Computed values

When the initial uptake of HfCl4 after the inhibitor acetic acid (100 Pa; a layer with a one-molecule gap in each cell wherever it stays) on adsorbate-free Cu(111) paired with AlN(0001) bearing one NH$_2$ or NH$_3$ on each surface Al atom in a 3:1 ratio (precursor pressure of 10 Pa) is calculated with transition-state theory on optB88-vdW//r2SCAN+rVV10 (no better than guessing on published processes) (remark: r2SCAN+rVV10 missed its lab check on sticking probabilities; first steps on ideal surfaces, not a film's selectivity; this approach missed its lab check on selectivity; uptake on Cu(111) is rough), the log10 of the uptake rate on Cu(111) over that on AlN (150 °C) is 0.0 and the log10 of the uptake rate on Cu(111) over that on AlN (250 °C) is 0.3.